When an O atom (neighbours Zn at 1.91 Å (which has 4 O), Zn at 2.01 Å (4 O), In at 2.30 Å (6 O)) in In-Zn-O in the amorphous phase (In:Zn at. ratio 2:1) (pristine, quenched model 5, 1 eV broadening, energies calibrated against the measured ZnO peak) is calculated with LAK with a full core hole on r2SCAN geometries (remark: not checked against measurements; a learned potential made the glass), the O K-edge XAS peak cross-section (1st of 4 peaks) is 1.07 Mb, the O K-edge XAS intensity at the top of peak 2 of 4 (as a cross section) is 0.70 Mb, the O K-edge NEXAFS cross section at the 3rd of 4 maxima is 0.52 Mb and the oxygen K-edge X-ray absorption cross section at peak 4 of 4 is 0.38 Mb. We ran r2SCAN with half a core hole on an O atom (neighbours Zn at 1.88 Å (which has 3 O), Zn at 2.00 Å (4 O), Zn at 2.03 Å (4 O), Zn at 2.06 Å (5 O)) in InGaZnO$_{4}$ in a low-density amorphous state at 5.24 g/cm³ (pristine, quenched model 5, 1 eV broadening, energies calibrated against the measured ZnO peak) (remark: not checked against measurements; a learned potential made the glass) and found that its O K-edge XAS peak cross-section (1st of 4 peaks) is 0.92 Mb, its O K-edge XAS intensity at the top of peak 2 of 4 (as a cross section) is 0.91 Mb, its O K-edge NEXAFS cross section at the 3rd of 4 maxima is 1.02 Mb and its oxygen K-edge X-ray absorption cross section at peak 4 of 4 is 0.55 Mb. We ran r2SCAN with a full core hole on an O atom (neighbours Ga at 1.89 Å (which has 4 O), Ga at 1.90 Å (4 O), Zn at 2.14 Å (4 O), Zn at 2.28 Å (5 O)) in Ga-Zn-O in the amorphous phase (Ga:Zn at. ratio 1:1) (pristine, quenched model 4, 1 eV broadening, energies calibrated against the measured ZnO peak) (remark: not checked against measurements; a learned potential made the glass) and found that its O K-edge XAS peak cross-section (1st of 2 peaks) is 1.57 Mb and its O K-edge XAS intensity at the top of peak 2 of 2 (as a cross section) is 0.97 Mb. When the mean spectrum of 8 random O atoms in amorphous Ga-Zn oxide (Ga:Zn = 1:2) (defect-free, quenched sample 3, 1 eV broadening, energy scale calibrated to ZnO's measured peak) is calculated with LAK with a full core hole on r2SCAN geometries (remark: not checked against measurements; a learned potential made the glass), the cross-section at the top of the only O K-edge NEXAFS peak is 1.04 Mb.